Computed values

Hf2SnS6 (P-31m), sheet, 3 layers by HSE06+D3 → theoretical E$_{gap}$ 1.61 eV
intermetallic Nb$_2$Cu (I4/mcm), (101)-oriented surface, 3.8 Å film by v2-sregTM → theoretical E$_{gap}$ 0.00 eV
Pd4NiIn5 (P4/mmm) by r²SCAN → theoretical E$_{gap}$ 0.00 eV
intermetallic WNi$_2$ (Immm) by HISS → theoretical E$_{gap}$ 0.00 eV
ordered Cd$_{0.5}$Hg$_{0.5}$S (Fdd2) by B3PW91 → theoretical E$_{gap}$ 1.54 eV
scandium(III) selenide (P2$_1$/m), (010)-oriented surface, 5.7 Å film by HSE06 → theoretical E$_{gap}$ 2.08 eV; vs experiment: bulk Sc2Se3 (Fddd): band gap 2.13 eV
intermetallic Ce$_4$CuPt$_3$In$_2$ (Amm2) by HSE12s → theoretical E$_{gap}$ 0.00 eV
CdGa$_2$In$_2$Se$_4$Te$_4$Zn (C2) by B3LYP → theoretical E$_{gap}$ 1.98 eV
BaBePH (P3m1) by PBEsol+D3(BJ) → theoretical E$_{gap}$ 1.32 eV
intermetallic BaPt$_2$Ga$_2$ (P4/nmm), (100)-oriented surface, 8.9 Å film by r²SCAN → theoretical E$_{gap}$ 0.00 eV
ordered HfS$_{1.5}$Se$_{0.5}$ (Pm), 2D form, 2 layers by rVV10 → theoretical E$_{gap}$ 0.89 eV
HfTi2Al4 (I4/mmm), (101) surface, 12.4 Å film by HISS → theoretical E$_{gap}$ 0.00 eV